DFT results

Within DFT (r2SCAN), YCrMnSi2 in I-4m2 is found to have an electronic density of states at the Fermi level N(EF) of 0.34 per eV per atom.
Within DFT (r2SCAN), NbGe2 in I4/mmm, No. 139 is found to have an electronic density of states at the Fermi level N(EF) of 0.29 per eV per atom.
Within DFT (r2SCAN), Y2Ni3RuGe4 in P-4m2 is found to have an electronic density of states at the Fermi level N(EF) of 0.34 per eV per atom.
Within DFT (r2SCAN), ZrCoSn in Pnma, No. 62 is found to have an electronic density of states at the Fermi level N(EF) of 0.54 per eV per atom.
Within DFT (r2SCAN), YPt2Al in P63/mmc, No. 194 is found to have an electronic density of states at the Fermi level N(EF) of 0.49 per eV per atom.
Ta2RuB2 in P4/mnc was studied in DFT (r2SCAN), where its electronic density of states at the Fermi level N(EF) equals 0.44 per eV per atom.
Within DFT (r2SCAN), La3Pd2Pt7 in R-3m, No. 166 is found to have an electronic density of states at the Fermi level N(EF) of 0.69 per eV per atom.
Within DFT (r2SCAN), Ca3La2Ru2 in C2/m, No. 12 is found to have an electronic density of states at the Fermi level N(EF) of 0.65 per eV per atom.